We ran r2SCAN+rVV10 on Cs$_8$(SH)$_4$(SeH)$_3$F (space group #6) and found that its density is 3.88 g/cm³, its energy above the convex hull of competing phases is 30 meV/atom and its cohesive energy E$_c$ is 2.99 eV/atom.

We ran r2SCAN+rVV10 on Mg2MnN2 (space group Ibca) and found that its density is 3.67 g/cm³, its energy above the convex hull of competing phases is 62 meV/atom and its cohesive energy E$_c$ is 4.14 eV/atom.

We ran DFT-r2SCAN on the copper gold silicide Cu$_{11}$Au$_7$Si$_2$ (space group #8) and found that its density is 12.90 g/cm³, its energy above the convex hull of competing phases is 34 meV/atom, its cohesive energy E$_c$ is 3.83 eV/atom and its Fermi-level density of states is 0.29 per eV per atom.

When ordered WSe$_{0.5}$S$_{1.5}$ (space group #194) is calculated with DFT-r2SCAN, the density is 7.59 g/cm³, the energy above the convex hull of competing phases is 1 meV/atom and the cohesive energy E$_c$ is 5.39 eV/atom.

We ran r2SCAN+rVV10 on Pd$_2$Cd$_3$ intermetallic (space group #10) and found that its density is 10.49 g/cm³, its energy above the convex hull of competing phases is 17 meV/atom, its cohesive energy E$_c$ is 2.95 eV/atom and its Fermi-level density of states is 0.31 per eV per atom.

We ran DFT-PBEsol on Cu3Zr8N12 (space group R-3m) and found that its density is 5.81 g/cm³, its energy above the convex hull of competing phases is 140 meV/atom and its Fermi-level density of states is 0.62 per eV per atom.

When NiAs-type magnesium monoxide (space group #194) is calculated with r2SCAN+U, the density is 3.55 g/cm³. Experiment gives MgO (periclase, Fm-3m) a density of 3.58 g/cm³ (298 K).

We ran DFT-r2SCAN on Fe$_5$As$_2$Te$_2$ (space group #84) and found that its density is 7.07 g/cm³, its cohesive energy E$_c$ is 3.74 eV/atom and its Fermi-level density of states is 0.483 per eV per atom.

We ran DFT-r2SCAN on the calcium osmium boride CaOs$_2$B$_2$ (space group #70) and found that its density is 9.99 g/cm³, its energy above the convex hull of competing phases is 50 meV/atom, its cohesive energy E$_c$ is 6.44 eV/atom and its Fermi-level density of states is 0.53 per eV per atom.

We ran DFT-PBEsol on the lanthanum nickel silicide LaNi$_4$Si (space group #65) and found that its density is 8.03 g/cm³ and its Fermi-level density of states is 0.69 per eV per atom.

When Hf$_2$N$_2$Po (space group #71) is calculated with DFT-r2SCAN, the density is 9.97 g/cm³, the energy above the convex hull of competing phases is 32 meV/atom and the cohesive energy E$_c$ is 6.40 eV/atom.

We ran DFT-r2SCAN on weberite-type Y$_3$TaO$_7$ (space group #20) and found that its density is 6.35 g/cm³, its energy above the convex hull of competing phases is -13 meV/atom and its cohesive energy E$_c$ is 7.35 eV/atom.

When the tantalum tungsten indium antimonide Ta$_6$W$_7$InSb$_2$ (space group #123) is calculated with DFT-r2SCAN, the density is 15.20 g/cm³, the cohesive energy E$_c$ is 7.00 eV/atom and the Fermi-level density of states is 0.449 per eV per atom.

When the copper nickel oxide Cu$_3$NiO$_6$ (space group #164) is calculated with DFT-r2SCAN, the density is 4.98 g/cm³, the cohesive energy E$_c$ is 3.97 eV/atom and the Fermi-level density of states is 0.334 per eV per atom.

We ran DFT-r2SCAN on SrCu$_2$GeS$_4$ (space group #152) and found that its density is 4.17 g/cm³, its energy above the convex hull of competing phases is -9 meV/atom and its cohesive energy E$_c$ is 4.10 eV/atom. Experimentally, SrCu2GeS4 (trigonal) has a density of 4 g/cm³ (experimental density).

We ran DFT-r2SCAN on (NH4)3NaSn4F12 (space group P1) and found that its density is 3.16 g/cm³, its energy above the convex hull of competing phases is 8 meV/atom and its cohesive energy E$_c$ is 3.72 eV/atom.

We ran DFT-r2SCAN on the nickel platinum boride Ni$_3$Pt$_7$B (space group #38) and found that its density is 17.44 g/cm³, its energy above the convex hull of competing phases is 56 meV/atom, its cohesive energy E$_c$ is 5.56 eV/atom and its Fermi-level density of states is 0.71 per eV per atom.

We ran DFT-r2SCAN on TiW$_2$ intermetallic (space group #227) and found that its density is 13.40 g/cm³, its energy above the convex hull of competing phases is 116 meV/atom, its cohesive energy E$_c$ is 6.83 eV/atom and its Fermi-level density of states is 0.37 per eV per atom.

We ran r2SCAN+rVV10 on NdAuS2 (space group R-3m) and found that its density is 5.80 g/cm³ and its energy above the convex hull of competing phases is 159 meV/atom.

When the zirconium ruthenium carbide Zr$_2$Ru$_2$C$_3$ (space group #12) is calculated with PBE0, the density is 7.99 g/cm³ and the energy above the convex hull of competing phases is 167 meV/atom.

We ran DFT-r2SCAN on ordered Cd$_{0.25}$Zn$_{0.75}$O (space group #4) and found that its density is 6.04 g/cm³, its energy above the convex hull of competing phases is 28 meV/atom and its cohesive energy E$_c$ is 3.59 eV/atom.

We ran r2SCAN+rVV10 on K$_2$B$_3$C$_3$ (space group #150) and found that its density is 1.35 g/cm³, its cohesive energy E$_c$ is 5.40 eV/atom and its Fermi-level density of states is 0.458 per eV per atom.

When Be$_2$Zn intermetallic (space group #227) is calculated with DFT-r2SCAN, the density is 4.70 g/cm³, the cohesive energy E$_c$ is 2.98 eV/atom and the Fermi-level density of states is 0.112 per eV per atom.

We ran DFT-r2SCAN on CaLa$_2$Al$_2$TiO$_9$ (space group #158) and found that its density is 5.65 g/cm³, its energy above the convex hull of competing phases is 9 meV/atom and its cohesive energy E$_c$ is 6.71 eV/atom.

When WPd2 (space group Immm) is calculated with DFT-r2SCAN, the density is 14.81 g/cm³, the energy above the convex hull of competing phases is 43 meV/atom, the cohesive energy E$_c$ is 5.43 eV/atom and the Fermi-level density of states is 0.55 per eV per atom.

When Ba35GdGe16O4 (space group Pm) is calculated with r2SCANh, the density is 5.12 g/cm³ and the energy above the convex hull of competing phases is 54 meV/atom.

We ran DFT-r2SCAN on the zirconium cobalt antimonide Zr$_2$CoSb$_2$ (space group #216) and found that its density is 7.51 g/cm³, its energy above the convex hull of competing phases is 119 meV/atom, its cohesive energy E$_c$ is 4.91 eV/atom and its Fermi-level density of states is 0.51 per eV per atom.

When ZnNiP2S6 (space group P21) is calculated with r2SCAN+rVV10, the density is 3.28 g/cm³, the energy above the convex hull of competing phases is 4 meV/atom and the cohesive energy E$_c$ is 3.69 eV/atom.

We ran r2SCAN+rVV10 on Ba$_7$OTe$_6$ (space group #148) and found that its density is 5.21 g/cm³, its energy above the convex hull of competing phases is 135 meV/atom and its cohesive energy E$_c$ is 4.47 eV/atom.

When the titanium beryllium carbide Ti$_4$Be$_2$C$_5$ (space group #164) is calculated with DFT-r2SCAN, the density is 4.41 g/cm³, the energy above the convex hull of competing phases is 4 meV/atom, the cohesive energy E$_c$ is 6.64 eV/atom and the Fermi-level density of states is 0.11 per eV per atom.

When the scandium titanium nitride Sc$_2$Ti$_3$N$_3$ (space group #194) is calculated with DFT-r2SCAN, the density is 4.55 g/cm³, the energy above the convex hull of competing phases is 84 meV/atom, the cohesive energy E$_c$ is 6.12 eV/atom and the Fermi-level density of states is 0.53 per eV per atom.

When ThRu3 (space group Cmcm) is calculated with DFT-r2SCAN, the density is 12.25 g/cm³, the energy above the convex hull of competing phases is 132 meV/atom, the cohesive energy E$_c$ is 6.35 eV/atom and the Fermi-level density of states is 0.70 per eV per atom.